First-principles data

a free-standing (011) slab of monoclinic (P21/c) ZrO2 with 8 cation layers (1 × (O → NH) per face per cell, cell area 38 Å²) was studied in r2SCAN+rVV10 (remark: not checked against measurements), where its surface excess stress parallel to the cell edge of length 5.13 Å (positive values indicate tension) equals -0.77 N/m, its surface stress perpendicular to the 5.13 Å cell edge (tensile positive) equals 2.45 N/m and its abs. shear surface stress (along the 5.13 Å cell axis) equals 0.77 N/m.